Computed values

Calculations on Cu2CdO4 [I41/a] with MACE-MPA-0+D3(BJ) (machine-learned potential) yield a polycrystalline shear modulus in the Voigt-Reuss-Hill approximation of 44.57 GPa, a Young's modulus (Voigt–Reuss–Hill average) of 119.8 GPa, a second-order elastic constant C11 of 180.7 GPa, a second-order elastic constant C12 of 87.68 GPa, a second-order elastic constant C13 of 93.72 GPa and a second-order elastic constant C33 of 260.3 GPa.
With PET-OMat-S (machine-learned potential), we obtain for the point defect Ni_Ir in Zr₅Ir₃ [P6₃/mcm] (1 in every 12 substituted) a substitutional energy of 1.26 eV.
With DFT-HSE06, we obtain for the (100) surface of AgCd2AlO4 [I-42m] (10.1 Å film) a theoretical lowest direct band-gap energy E_dir of 1.581 eV.
With HISS+SOC, we obtain for the (11-20) surface of TlCdAsBr6 [P312] (3.5 Å film) an electron affinity χ of 4.17 eV.